DFT results

UCr$_{2}$Ba$_{4}$S$_{9}$(11$\bar{2}$0) slab [P321], 3 Ba termination above Ba$_{2}$S$_{5}$, from the bulk band edges by r2SCAN+rVV10 → electron affinity 2.82 eV
GaInAg$_{2}$Se$_{4}$(101) slab [I$\bar{4}$], Se termination above Ga, Se and In, from the bulk band edges by r2SCAN+rVV10 → electron affinity 5.11 eV
α-P$_{3}$N$_{5}$(100) slab [C2/c], N termination above PN, from the bulk band edges by HSE → electron affinity 2.30 eV
C28H26Mn2N4O10 [P-1], (011) surface, ending in H (out of CH) over 2 H (out of C3H3O), 2 H, half a plane of C, C3HO (out of C3H3O), H, C (out of CH) and CHNO, from the bulk band edges by HSE → electron affinity 2.46 eV
half-Heusler SnPtZr(100) slab, a half-occupied layer of Pt termination above ZrSn, from the bulk band edges by r²SCAN → electron affinity 3.57 eV
δ-Gd$_{2}$Si$_{2}$O$_{7}$(100) slab [Pnma], 2 O termination above Si, from the bulk band edges by r²SCAN → electron affinity 3.20 eV
Ag3Ga2AlSe6 [I-4], (105) surface, ending in GaSe over Se, AlSe, Ag, Se, Ag, GaSe, Se and AlSe, from the bulk band edges by HSE → electron affinity 4.48 eV
FeSrTeO$_{6}$(001) slab [C2], a half-occupied layer of Sr termination above O, from the bulk band edges by r²SCAN → electron affinity 2.76 eV
TiTl$_{2}$O$_{3}$(100) slab [Pnma], O termination above TlO, from the bulk band edges by HSE → electron affinity 2.49 eV
Pt$_{2}$CaSr$_{7}$O$_{12}$(10$\bar{1}$1) slab [R32], O termination above 2 Sr, from the bulk band edges by r²SCAN → electron affinity 0.23 eV
CsTmZnTe3 [Cmcm], (011) surface, ending in Zn over Te, from the bulk band edges by HSE (remark: 4f levels left out) → electron affinity 2.99 eV
ReOF$_{4}$(001) slab [C2/c], O termination above F and ReF$_{2}$, from the bulk band edges by r2SCAN+rVV10 → electron affinity 5.28 eV